Formula & Space group & Theory & Result & measured \\
\hline
Mo24N13 & Pm & r2SCAN & density ρ 9.47 g/cm³; energy relative to competing phases 26 meV per atom; cohesive energy of the solid 5.69 eV atom⁻¹; electronic density of states at the Fermi level N(E$_{F}$) 0.44 per eV per atom & - \\
Ca$_{5}$EuMn$_{2}$N$_{6}$ & Pm, #6 & r2SCAN & density ρ 4.02 g/cm³; energy relative to competing phases 20 meV per atom; cohesive energy of the solid 4.44 eV atom⁻¹; electronic density of states at the Fermi level N(E$_{F}$) 0.26 per eV per atom & - \\
ScCoSi & Pnma, #62 & r2SCAN & density ρ 5.04 g/cm³; energy relative to competing phases -58 meV per atom; cohesive energy of the solid 5.26 eV atom⁻¹; electronic density of states at the Fermi level N(E$_{F}$) 0.33 per eV per atom & - \\
dimolybdenum nitride & P4/nmm, #129 & revTPSS & density ρ 9.64 g/cm³; electronic density of states at the Fermi level N(E$_{F}$) 0.45 per eV per atom & Mo2N (cubic, Fm-3m): density 9.46 g/cm³ (298 K) \\